Q: What does vdW-DF2 give for SiHMe3 adsorbed on bare Co(0001) (coverage 1.19 per nm², intact) (remark: the same calculation in r2SCAN+rVV10 missed its lab check; at best metastable, as a reacted form is lower in r2SCAN+rVV10)?
A: The adsorption energy (negative if bound) is -0.35 eV.

Task: estimate the r²SCAN on r²SCAN+rVV10 geometries result for one N2 molecule in amorphous-phase Ta2O5 (at one cell's bottleneck, centred 2.17 Å from the nearest atom of the undisturbed glass, closest contact N to O 2.43 Å) (remark: not checked against measurements; a learned potential made the glass; what the saddle joins is unconfirmed; the top is approximate, as no saddle converged).
Answer: barrier to permeation (highest point of the easiest path through the glass, relative to the free gas) 2.96 eV and barrier to diffusion (highest point of the easiest path through the glass, relative to the lowest site) 2.38 eV

Task: estimate the LAK on r²SCAN geometries result for an O atom (bonded to 2 In and 2 Zn; 3.45 Å from the defect) at interstitial H (charge -1; as a hydroxyl; nearest metals In at 2.5 Å, In at 2.6 Å, In at 2.7 Å, Zn at 2.8 Å and In at 2.8 Å) in amorphous oxide with a metal composition of In:Ga:Zn = 3:1:1 (remark: such values missed their lab check; a learned potential made the glass; metals trap two of the electrons, and in HSE06 such forms are almost never as stable as charge +1; includes a lasting rearrangement of the glass).
Answer: quadrupole coupling C_Q of ¹⁷O 2.85 MHz

Q: What does HSE06 give for the point defect V_{La} in hexagonal lanthanum oxide (space group P-3m1, no. 164) (net spin 1 μB at charge -2 and 0 μB at charge -3) (remark: one charge is never the lowest (negative U); the host also self-traps holes; such energies were too low in their lab check)?
A: The vertical photoionization energy (hole release from charge -2) is 2.44 eV.

Q: What does rev-vdW-DF2//r²SCAN+rVV10 give for the reaction Hf(OtBu)4 → Hf(OtBu)3* + OtBu* (Hf(OtBu)4 = tetrakis(tert-butoxo)hafnium) at a full inhibitor layer of butanal (bound by butanal → C4H7O* + ½ H2; 4.0 per nm²) on bare W(110) (1.48 nm² cell) (remark: not checked against measurements; from a constrained structure, not a true saddle)?
A: The transition-state energy (relative to the separated reactants) is 5.10 eV, the activation barrier (from the adsorbed state) is 5.70 eV and the shift of the transition-state energy by the inhibitor (inhibited less uninhibited surface, each at its best site) is 7.34 eV.

Q: What does LAK on r²SCAN geometries give for a Ga atom (bonded to 4 O; 3.68 Å from the defect) at interstitial H (charge +1; as a hydroxyl; nearest metals Zn at 2.3 Å, In at 2.5 Å, Zn at 2.6 Å, In at 2.6 Å and In at 2.8 Å) in amorphous oxide with a metal composition of In:Ga:Zn = 2:2:1 (remark: such values missed their lab check; a learned potential made the glass)?
A: The quadrupole coupling C_Q of ⁷¹Ga is -12.1 MHz.

Q: What does r²SCAN give for an O atom (bonded to 2 In and 1 Ga; 3.87 Å from the defect) at an O vacancy holding two H (charge +2; as one H on metal and a hydroxyl; the missing O was bonded to 2 In, 1 Ga and 1 Zn; nearest metals Ga at 2.0 Å, In at 2.2 Å, Zn at 2.5 Å, In at 2.5 Å and Zn at 3.2 Å) in InGaZnO4 with an amorphous structure (remark: such values missed their lab check; a learned potential made the glass)?
A: The quadrupole coupling C_Q of ¹⁷O is 4.53 MHz and the field-gradient asymmetry η is 0.42.

Task: estimate the PBEsol at r²SCAN's lattice result for the point defect C_{O} in zincite (zinc oxide) (charge -1, Cs symmetry, local vibrational mode: the 2nd highest of 3, mainly a stretch of Zn-C) (remark: its lab check passed, but had no case like this; may lie within the host's longitudinal optical band).
Answer: harmonic wavenumber 600 cm-1

Q: What does transition-state theory on RPBE//r²SCAN+rVV10 give for the reaction H* + H* → H2(g) (recombinative desorption) at neighbouring atoms of two dimers in one row (Si-H and Si-H) on hydrogen-passivated silicon (001) 2×1 surface at −3.0% strain parallel to the surface (2.22 nm² cell) (remark: r2SCAN+rVV10 missed its lab check on barriers)?
A: The log10 of the rate constant of crossing the barrier in s⁻¹ (400 °C) is -1.5, the log10 of the rate constant of crossing the barrier in s⁻¹ (600 °C) is 2.2, the log10 of the rate constant of crossing the barrier in s⁻¹ (800 °C) is 4.5 and the log10 of the rate constant of crossing the barrier in s⁻¹ (1000 °C) is 6.1.

Q: What does rev-vdW-DF2 give for subsurface interstitial N under the Al-terminated Al3Ta(110) surface (1.4 N atoms/nm², most stable site up to 2.15 Å deep)?
A: The height of N above the clean surface's top atoms is -2.57 Å, the distance from N to the nearest Al is 1.99 Å, the distance from N to the nearest Ta is 2.03 Å and the Bader charge of N is -2.22 e.

Task: estimate the HSE06 ΔSCF on r²SCAN geometries result for the O atom (of those within 4 Å) whose 1s level changes most at an O vacancy holding one H (charge +1) in a-Ga-Zn-O (cation ratio Ga:Zn = 2:1) (remark: not checked against measurements; a learned potential made the glass; without the cell's charged background, about 0.2 eV higher per unit of positive charge; some sites include a lasting rearrangement of the glass).
Answer: core-level O 1s binding-energy shift (relative to its element's mean in the defect-free film, mean over 6 sites) 0.40 eV, core-level O 1s binding-energy shift (relative to its element's mean in the defect-free film, lowest of 6 sites) -0.69 eV and core-level O 1s binding-energy shift (relative to its element's mean in the defect-free film, highest of 6 sites) 1.22 eV

Task: estimate the r²SCAN+rVV10//PBE0-D3(BJ) result for the gas-phase reaction CH3CH(CH3)CHC(CH3)CH3 → Hdmpd + H2 (Hdmpd: 2,4-dimethyl-1,3-pentadiene) (remark: not checked against measurements).
Answer: reaction enthalpy at 298 K 114.5 kJ/mol

Q: What does r²SCAN ΔSCF on r²SCAN+rVV10 geometries give for a C atom (in C7H18NSi, which has no bond to the surface; bonded to 3 H and Si; one of 3 alike) of reacted trimethyl(pyrrolidino)silane (turned into C7H18NSi (with H from the slab, with no bond to the surface)) on amorphous SiO2 with 4.1 OH per nm² (coverage 0.69 per nm²) (remark: its lab check passed, but had no case like this; one small patch, and a learned potential made the glass; the surface is metastable, as it has a lower form; other products may be lower)?
A: The core-level C 1s binding energy (from the vacuum level of the adsorbate-free surface, calibrated to one measured line) is 290.43 eV.

Q: What does r²SCAN-D4//ωB97X-D3(BJ) give for the gas-phase reaction e + (CF3CO)2O → CF3C(O)OC(O)CF2⁺ + F + 2e with rearrangement of the fragment ion (parent molecule: trifluoroacetic anhydride)?
A: The thermochemical threshold energy at 0 K is 12.88 eV.

Q: What does ωB97M(2)//PBE0-D3(BJ) give for the gas-phase reaction Hf(NMe2)2 → Hf(NMe2) + NMe2 (remark: not checked against measurements)?
A: The bond dissociation enthalpy at 298 K is 402.4 kJ/mol.

Q: What does r²SCAN+rVV10//rev-vdW-DF2 give for SiBrI3* → SiBrI2* + I* on Si-terminated TiSi(210) (b < c < a) (remark: the same calculation in rev-vdW-DF2 missed its lab check; it probably has a faster way to split; further bonds break past the saddle)?
A: The energy of the transition state relative to the gas-phase reactant is -2.05 eV.

Q: What does harmonic transition-state theory on RPBE//rev-vdW-DF2 give for the surface reaction Si2H6_ads → SiH3SiH2_ads + H_ads on NiSi(111), Ni/Si termination (remark: no saddle was found on the path)?
A: The log10 of the backward rate constant in s⁻¹ (300 °C, per site at unit coverages) is 0.0 and the log10 of the reaction probability per collision from the gas (300 °C) is -7.1.

Task: estimate the TASK result for the lutetium platinum silicide LuPt2Si2 (space group I4/mmm, no. 139) (remark: not checked against measurements; the lattice has imaginary phonons at 295 K in one or more functionals).
Answer: ballistic conductance per area (across the (001) plane) 0.723 ×10¹⁵ S/m², ballistic conductance per area (across the (100) plane) 0.619 ×10¹⁵ S/m², ballistic conductance per area (across the (110) plane) 0.601 ×10¹⁵ S/m², ballistic conductance per area (across the (101) plane) 0.647 ×10¹⁵ S/m², ballistic conductance per area (across the (111) plane) 0.620 ×10¹⁵ S/m² and ballistic conductance per area (mean over all planes) 0.665 ×10¹⁵ S/m²

Task: estimate the DD-PBE0 on HSE06 geometries result for F on C's site next to P on Si's site in 4H-SiC (space group P63mc) (4H polytype, charge +1, spin 1/2, on the hexagonal site of Si and the quasi-cubic site of C, about C1 symmetry, nucleus: P with 3 C at 1.84 to 1.87 Å, part of the defect, 3.23 Å from the atom with the most spin) (remark: the isotropic part lacks core polarization).
Answer: isotropic ³¹P hyperfine coupling a 599 MHz and axial ³¹P hyperfine coupling b (A∥ = a + 2b) 31.7 MHz

Task: estimate the transition-state theory on rev-vdW-DF2//r²SCAN+rVV10 (no better than guessing on published processes) result for the initial uptake of (benzene)(1,3-cyclohexadiene)ruthenium after the inhibitor butanethiol (100 Pa; a layer with a one-molecule gap in each cell wherever it stays) on bare TiN(100) versus amorphous SiO2 with 4.1 OH per nm² (precursor at 10 Pa) (remark: this method missed its lab check on sticking probabilities; first steps on ideal surfaces, not a film's selectivity; one patch of a glass that a learned potential made; the limits are for a further step that takes 1 s or no time; the slab has a lower form; this approach missed its lab check on selectivity; uptake on SiO2 may be too low; uptake on TiN(100) is rough).
Answer: lower limit of log10 of the uptake rate on TiN(100) over that on SiO2 (150 °C) -48.6, lower limit of log10 of the uptake rate on TiN(100) over that on SiO2 (250 °C) -39.2, lower limit of log10 of the uptake rate on TiN(100) over that on SiO2 (350 °C) -32.9, upper limit of log10 of the uptake rate on TiN(100) over that on SiO2 (150 °C) -45.3, upper limit of log10 of the uptake rate on TiN(100) over that on SiO2 (250 °C) -33.9 and upper limit of log10 of the uptake rate on TiN(100) over that on SiO2 (350 °C) -26.2

Q: What does r²SCAN+rVV10 give for a single W adatom on free-standing pristine monolayer 1H-MoS2 under 4% biaxial tensile strain (where it lands)?
A: The Hirshfeld moment of W is 0.00 μB and the net spin moment is 0 μB.

Q: What does transition-state theory on r²SCAN+rVV10 give for one He atom in SiOCN glass (H atomic fraction 11%, model stoichiometry Si40O40N18C10H14) (at one cell's bottleneck, in a ring of 7 Si, 2 N and 5 O atoms, centred 1.76 Å from the nearest atom of the undisturbed glass, closest contact He to O 2.18 Å) (remark: not checked against measurements; the glass is a bond-switching model; uncertain by an order of magnitude or more; a real film may be far more permeable)?
A: The log10 of the permeability in mol/(m s Pa) (that cell's, dilute gas, 25 °C) is -24.4, the log10 of the permeability in mol/(m s Pa) (that cell's, dilute gas, 200 °C) is -20.3 and the log10 of the permeability in mol/(m s Pa) (that cell's, dilute gas, 400 °C) is -18.2.

Task: estimate the r²SCAN on HSE06 geometries result for a vacancy of O next to a vacancy of Si in Si2N2O (space group Cmc21) (charge -1, spin 1/2, about C1 symmetry, nucleus: N with 2 Si at 1.63 Å, 2.98 Å from the atom with the most spin).
Answer: quadrupole coupling eQVzz/h of ¹⁴N -1.28 MHz and net spin on the atom (in its Voronoi cell) 0.084 electrons

Q: What does r²SCAN + a Boltzmann-Landauer line model give for a polycrystalline CsCl-type IrAl interconnect line with no liner (trench twice as deep as wide, 295 K, diffuse walls, grains as long as the conductor is wide) (remark: not checked against measurements; some of the line model's inputs missed their lab checks; the functionals differ widely on the bulk resistivity)?
A: The resistivity from phonon scattering is 3.15 μΩ cm, the resistivity added by wall scattering (10 nm wide trench) is 20.4 μΩ cm and the resistivity added by wall scattering (20 nm wide trench) is 11.2 μΩ cm.

Q: What does r²SCAN + transition-state theory with r²SCAN vibrations give for the Nb atom adsorbed on the Al-terminated (001) surface of D0_22 Al3Nb (ideal cut, lowest-energy termination) (remark: this method missed its lab check on pure metals' adatoms; its lowest form is Nb on Al's site plus Al adatom; uses lower magnetic states in which it wasn't relaxed; this ideal face wouldn't be stable in equilibrium)?
A: The log10 of the defect's own diffusion coefficient in cm²/s at 300 °C is -24.0, the log10 of the surface mass-transport diffusivity δD in cm³/s at 100 °C (stoichiometric crystal) is -56.5, the log10 of the surface mass-transport diffusivity δD in cm³/s at 300 °C (stoichiometric crystal) is -40.7 and the log10 of the surface mass-transport diffusivity δD in cm³/s at 400 °C (stoichiometric crystal) is -36.3.

Task: estimate the B2GP-PLYP-D3(BJ)//ωB97X-D3(BJ) result for the gas-phase dissociation B(OiPr) → B + OiPr (remark: not checked against measurements).
Answer: bond dissociation energy at 0 K 6.32 eV

Task: estimate the rev-vdW-DF2//r²SCAN+rVV10 result for the reaction O-H* + Ru(tmm)(CO)3 → O-Ru(CO)3(tmm·H)* (Ru(tmm)(CO)3 = tricarbonyl(trimethylenemethane)ruthenium) at a full inhibitor layer of (dimethylamino)trimethylsilane (bound by SiMe3(NMe2) + H* → SiC3H9* + C2H7N; 2.7 per nm²), less one molecule per cell, on a-Al2O3 (7.2 OH/nm²) (1.11 nm² cell) (remark: not checked against measurements; one patch of a glass that a learned potential made; the slab has a lower form).
Answer: transition-state energy (relative to the separated reactants) 0.69 eV, activation barrier (from the adsorbed state) 1.29 eV, shift of the transition-state energy by the inhibitor (inhibited less uninhibited surface, each at its best site) 0.00 eV and reaction energy (from the separated reactants to the adsorbed products) -0.30 eV

Q: What does PBEsol give for a single Ru adatom on the Ru_0.75Mn_0.25 surface alloy on Ru(0001) (alloyed in the top layer only) (remark: the added element's arrangement is assumed)?
A: The distance to the nearest Ru atom (at the easiest hop's saddle) is 2.30 Å, the height above the clean surface's outermost atom (at the easiest hop's saddle) is 1.71 Å, the Bader charge (at the easiest hop's saddle) is -0.15 e and the magnitude of its Hirshfeld spin moment (at the easiest hop's saddle) is 0.22 μB.

Task: estimate the r²SCAN + T-matrix and Boltzmann transport result for the point defect Ti_{Al} in zincblende aluminum phosphide (space group F-43m, no. 216) (charge +1, no free-carrier scattering, 1e20 defects/cm³) (remark: this method missed its lab check on dopants that give free carriers).
Answer: lattice thermal conductivity at 300 K (with only the defect's mass change) 84.2 W/(m K)

Task: estimate the r²SCAN result for a nearest-neighbor H_{i}–N_{O} pair in monoclinic zirconia (in its lowest form at each charge) (remark: not checked against measurements).
Answer: relaxation volume (charge 0) 0.4 Å³, slope of the formation energy with tensile biaxial strain in the (001) plane (charge 0) -87 meV/% and slope of the formation energy with tensile strain under uniaxial stress along [100] (charge 0) -1 meV/%

Task: estimate the harmonic transition-state theory on r²SCAN+rVV10//rev-vdW-DF2 result for the surface reaction CH3N(CH2)CHO_ads → CH3NCHO_ads + CH2_ads over Cu(111) (remark: the same calculation in rev-vdW-DF2 missed its lab check on barriers).
Answer: log10 of the forward rate constant in s⁻¹ (200 °C) 2.3, log10 of the forward rate constant in s⁻¹ (300 °C) 4.2, log10 of the forward rate constant in s⁻¹ (400 °C) 5.5 and log10 of the backward rate constant in s⁻¹ (300 °C, per site at unit coverages) 3.8

Task: estimate the RPBE result for a Si dangling bond (backed by two C and one N) near the interface of nitrided SiO2 on 4H-SiC(11-20) (0.6 Å into the 4H-SiC from interface 1, total charge 0, reaction: Si-H + H′2 → Si-H′ + HH′) (remark: one path at one site in one model; an end point may not be fully relaxed; the same calculation in HSE06 missed its lab check).
Answer: forward barrier 1.95 eV, reverse barrier 1.65 eV and reaction energy (final less initial state) 0.30 eV